Calculated properties

Calculations on the reaction Ta-O + H2S → Ta-SH + H-O of one molecule with one Ta-O bond in amorphous Ta2O5 (at one 2.01 Å bond picked for a low transition state, with the attacked Ta bonded to 5 O, and the leaving O to 3 Ta at angles of 100° and 141° to the bond) with r2SCAN+rVV10 (remark: not checked against measurements; a learned potential made the glass; the search is unsure in glasses with a metal) yield an energy of the molecular precursor state relative to the gas-phase molecule plus the empty glass of -0.07 eV.